With r2SCAN+rVV10, we obtain for P4/nmm BaHBr(001) on P4/nmm BaHCl(001) a work of separation of 0.565 J/m², a shortest distance across of 3.32 Å and an interface dipole of 0.518 eV.
With r2SCAN+rVV10 with HSE06 band edges, we obtain for Fm-3m CaF2(110) on P63mc AlN(11-20) a valence offset (film less substrate) of -4.18 eV and a conduction offset (film less substrate) of -0.335 eV.
Calculations on R-3m Bi(0001) on P-3m1 La2O2S(0001) with r2SCAN+rVV10 (remark: this method failed a lab check: work of separation) yield a work of separation of 0.348 J/m².
Calculations on a film of scandium monosilicide on aluminum arsenide (110) with r²SCAN yield an interface energy of -0.0302 J/m².
With r²SCAN, we obtain for a (111) slab of Au3Pa in Fm-3m a work function of 4.46 eV.
Calculations on Pt3Ir on amorphous HfO2 with r²SCAN (remark: a learned potential made the glass; this method failed a lab check: effective work function on HfO₂) yield an effective work function of 5.00 eV.
With r2SCAN+rVV10 with HSE06 band edges, we obtain for P63/mmc AuSn(0001) on Fdd2 Au2O3(010), fit 2 (remark: this method failed a lab check: a barrier's change between two metals on one substrate) an electron barrier of 1.21 eV and a hole barrier of 1.29 eV.
With r2SCAN+rVV10, we obtain for the GaGeS homobilayer (remark: this method failed a lab check: work of separation) a work of separation of 0.256 J/m².
With r2SCAN+rVV10, we obtain for SrGd2O4 (001) deposited on calcium oxide (100) a work of separation of 1.23 J/m², a shortest distance across of 2.36 Å and an interface dipole of 0.854 eV.
Calculations on Fm-3m TmN(100) on Pnma GaO2H(100) with r2SCAN+rVV10 yield a work of separation of 0.939 J/m², a shortest distance across of 1.03 Å and an interface dipole of -0.695 eV.
Calculations on indium (101) on a baddeleyite-type hafnium oxide (−111) substrate with r2SCAN+rVV10 yield a spacing of 2.26 Å.
Calculations on P63mc CdS(0001)A on P-3m1 BaMg2Bi2(0001) with r2SCAN+rVV10 with HSE06 band edges yield a valence offset (film less substrate) of -1.91 eV and a conduction offset (film less substrate) of -0.293 eV.
Calculations on Ga4Bi3As in P-43m with r2SCAN+rVV10 yield a volume of 29.1 Å³ per atom.
Calculations on Mg3Nb6O11 (11-20) deposited on zinc telluride (110) with r2SCAN+rVV10 yield a work of separation of 1.20 J/m², a shortest distance across of 1.96 Å and an interface dipole of -0.591 eV.
Calculations on phosphorus (010) deposited on tellurium dioxide (101) with r2SCAN+rVV10 yield a work of separation of 0.334 J/m², a shortest distance across of 3.06 Å and an interface dipole of 0.0605 eV.
With r²SCAN, we obtain for Zr6CoBi2 in P-62m a magnetic moment of 0.00 μB per atom.